DFT results

Y₃TiN (space group #221); PBEsol (remark: doubtful); mean atomic volume: 21.8 Å³ per atom